Computed values

Within r2SCAN, the (010) surface of RuAsTe in P21/c (ending in As over Te) is found to have an E_surf of 1.1 J m⁻².